DFT results

Crystal, Space group, System, Theory, Remark, Formation enthalpy [eV/atom], measured
LiAgF2, Pmn21, -, r2SCAN, doubtful: it includes the strain energy of another functional's geometry, -2.1, -
Pb4SnSeTe4, R3m, -, PET-OMAD-S (machine-learned potential), -, -0.4, -
wurtzite MgS, P63mc, started as Cmc21, PBEsol, -, -1.4, "MgS (rock salt, Fm-3m): formation enthalpy = -346 kJ/mol, or -1.79 eV/atom"
NbPbCaLiO6, "F-43m, no. 216", -, MACE-MPA-0 (machine-learned potential), -, -2.1, -
FeCoCu, P3m1, -, r2SCAN, doubtful: it includes the strain energy of another functional's geometry, 0.1, -
ordered ReS0.5Se0.5Te, "P3m1, no. 156", -, LDA, doubtful: it includes the strain energy of another functional's geometry, 0.0, -
CuInO2, P4mm, -, PBE, -, -0.7, -
ordered Hf0.25Zr0.75S2, "P-43m, no. 215", -, PBE, doubtful: it includes the strain energy of another functional's geometry, -1.4, -
WN, P63/mmc, -, r2SCAN, -, -0.3, WN (phase not stated): formation enthalpy = -24 kJ/mol
NbGe, "Fm-3m, no. 225", -, optB86b-vdW, -, -0.1, -
NiFeW4B4, "C2/m, no. 12", -, MACE-MPA-0 (machine-learned potential), -, -0.4, -
NiGe, "P6_3/mmc, no. 194", -, LAK, doubtful: it includes the strain energy of another functional's geometry, -0.1, -